{"compound": "amorphous InGaZnO4 of low density (5.53 g/cm³)", "system": "O atom (bonded to 2 In and 1 Ga; 3.53 Å from the defect) at an O vacancy holding one H (charge +1; as H on metal; the missing O was bonded to 3 In and 1 Zn; nearest metals In at 1.8 Å, In at 2.5 Å, In at 2.8 Å, In at 2.9 Å and Zn at 3.0 Å)", "method": "r²SCAN", "remark": "such values missed their lab check; a learned potential made the glass", "C_Q(¹⁷O) [MHz]": 4.88, "EFG tensor asymmetry": 0.22}
{"compound": "amorphous Ga-Zn-O with Ga:Zn = 1:2", "system": "O atom (bonded to 2 Ga and 1 Zn; 2.57 Å from the defect) at interstitial H (charge +1; as a hydroxyl; nearest metals Ga at 2.4 Å, Zn at 2.5 Å, Zn at 2.6 Å, Ga at 2.8 Å and Zn at 3.1 Å)", "method": "r²SCAN", "remark": "such values missed their lab check; a learned potential made the glass", "C_Q(¹⁷O) [MHz]": 5.24, "EFG tensor asymmetry": 0.30}
{"compound": "amorphous In2O3", "system": "O atom (bonded to 3 In; 3.09 Å from the defect) at an O vacancy holding one H (charge +1; as H on metal; the missing O was bonded to 4 In; nearest metals In at 2.0 Å, In at 2.5 Å, In at 2.6 Å, In at 3.0 Å and In at 3.7 Å)", "method": "LAK on r2SCAN geometries", "remark": "such values missed their lab check; a learned potential made the glass", "C_Q(¹⁷O) [MHz]": 4.21}
{"compound": "Ga₂O₃ in the amorphous phase", "system": "O atom (bonded to 3 Ga; 3.23 Å from the defect) at interstitial H (charge +1; as a hydroxyl; nearest metals Ga at 2.5 Å, Ga at 2.7 Å, Ga at 2.8 Å, Ga at 2.8 Å and Ga at 2.8 Å)", "method": "LAK on r2SCAN geometries", "remark": "such values missed their lab check; a learned potential made the glass", "C_Q(¹⁷O) [MHz]": 6.21}
{"compound": "amorphous mixed oxide of indium, gallium and zinc in the atomic proportions 1:2:1", "system": "O atom (bonded to 1 In, 1 Ga and 1 Zn; 2.60 Å from the defect) at an O vacancy holding two H (charge 0; as two H on metals; the missing O was bonded to 1 In, 2 Ga and 1 Zn; nearest metals Zn at 1.9 Å, Ga at 2.0 Å, In at 2.2 Å, Ga at 3.0 Å and Ga at 3.2 Å)", "method": "r²SCAN", "remark": "such values missed their lab check; a learned potential made the glass; includes a lasting rearrangement of the glass", "C_Q(¹⁷O) [MHz]": 5.04, "EFG tensor asymmetry": 0.52}
{"compound": "amorphous mixed oxide of indium, gallium and zinc in the atomic proportions 2:1:1", "system": "O atom (bonded to 1 In, 2 Ga and 1 Zn at 1.87 to 2.31 Å), defect-free, melt-quenched sample 3", "method": "LAK on r2SCAN geometries", "remark": "such values missed their lab check; a learned potential made the glass; the sign means little, as η is near 1", "C_Q(¹⁷O) [MHz]": 3.32}
{"compound": "amorphous In-Zn oxide (In:Zn = 1:3)", "system": "O atom (bonded to 1 In and 3 Zn; to 1 In and 4 Zn without the defect; 2.61 Å from the defect) at an O vacancy (charge +2; the missing O was bonded to 1 In and 4 Zn; nearest metals Zn at 2.0 Å, Zn at 2.0 Å, In at 2.3 Å, Zn at 2.8 Å and Zn at 2.9 Å)", "method": "HSE06 on r2SCAN geometries", "remark": "such values missed their lab check; a learned potential made the glass", "C_Q(¹⁷O) [MHz]": -2.26}
{"compound": "amorphous In-Ga-Zn oxide (In:Ga:Zn = 1:3:6)", "system": "O atom (bonded to 1 Ga and 2 Zn; 3.05 Å from the defect) at an O vacancy (charge +2; the missing O was bonded to 1 Ga and 3 Zn; nearest metals Zn at 1.9 Å, Zn at 2.4 Å, Ga at 2.8 Å, Zn at 3.0 Å and Zn at 3.1 Å)", "method": "r²SCAN", "remark": "such values missed their lab check; a learned potential made the glass", "C_Q(¹⁷O) [MHz]": 6.04, "EFG tensor asymmetry": 0.32}